Calculated properties

Q: What does r2SCAN give for Mo6TlTe8 [R-3]?
A: The ΔH$_{f}$ is -0.30 eV atom⁻¹.

Q: What does PBEsol give for an isolated sheet of SrBiO$_{2}$F?
A: The ΔH$_{f}$ is -2.32 eV atom⁻¹.

Q: What does LDA give for Sn$_{3}$Nb$_{3}$C$_{4}$Ge$_{2}$ [P3m1] (remark: doubtful: it includes the strain energy of another functional's geometry)?
A: The ΔH$_{f}$ is 0.55 eV atom⁻¹.

Q: What does PBEsol give for KAl$_{2}$Ga [F$\bar{4}$3m]?
A: The ΔH$_{f}$ is 0.29 eV atom⁻¹.

Q: What does RPBE give for ZrWGe$_{2}$Si$_{2}$ [C2] (remark: doubtful: it includes the strain energy of another functional's geometry)?
A: The ΔH$_{f}$ is -0.21 eV atom⁻¹.

Task: estimate the LDA result for WC-type NbN [P-6m2] (remark: doubtful: it includes the strain energy of another functional's geometry).
Answer: ΔH$_{f}$ -1.57 eV atom⁻¹
Experiment gives NbN (phase not stated) a formation enthalpy of -56.2 kcal/mol (298 K).

Q: What does PBE give for Mn$_{21}$B$_{6}$Pb$_{2}$ [Fm$\bar{3}$m]?
A: The ΔH$_{f}$ is -0.03 eV atom⁻¹.

Q: What does PBE+D3(BJ) give for WMo$_{2}$VTeO$_{7}$ [Cm]?
A: The ΔH$_{f}$ is -1.68 eV atom⁻¹.

Task: estimate the PBE result for In$_{2}$GaAlSb$_{4}$ [R3m] (remark: doubtful: it includes the strain energy of another functional's geometry).
Answer: ΔH$_{f}$ -0.12 eV atom⁻¹

Q: What does PBEsol give for HfTi$_{3}$Si$_{3}$Ge [Pm]?
A: The ΔH$_{f}$ is -0.80 eV atom⁻¹.

Q: What does PBE give for WMoSe$_{3}$Te [P3m1] (remark: doubtful: it includes the strain energy of another functional's geometry)?
A: The ΔH$_{f}$ is -0.46 eV atom⁻¹.

Task: estimate the PBE result for TiNbS4 [R-3m] (remark: doubtful: it includes the strain energy of another functional's geometry).
Answer: ΔH$_{f}$ -0.77 eV atom⁻¹